Computed values

optB88-vdW//r2SCAN+rVV10 gives the reaction Ru(C6H6)(chd·H)* + H2 → RuH(C6H6)* + chd·H2 on methylated amorphous SiO2 (a model of SiOCH), with 2.8 Si-CH3 and 1.4 OH per nm², carrying the product of O-H* + Ru(C6H6)(chd) → O-Ru(C6H6)(chd·H)* (in-plane cell area 1.45 nm²) (remark: not checked against measurements; a lower path may exist; an unconfirmed saddle; one patch of a glass that a learned potential made; the saddle may be that of another motion; the slab may have a lower form) an ETS − EIS, with the adsorbed state as initial state (IS) of 1.45 eV and a transition-state energy relative to the separated reactants of 1.36 eV.